First-principles data

At the RPBE level, Pd diffusion along the Σ5 (210)[001] symmetric tilt grain boundary in fcc Rh (remark: the same calculation in r2SCAN missed its lab check) shows a migration barrier of the pair of substitutional Pd and a vacancy on Rh sites (along [001]) of 1.21 eV, a migration barrier of the pair of substitutional Pd and a vacancy on Rh sites (along [1-20]) of 1.32 eV, a migration barrier of the Pd interstitial or interstitialcy (along [001]) of 1.17 eV and a migration barrier of the Pd interstitial or interstitialcy (along [1-20]) of 1.49 eV.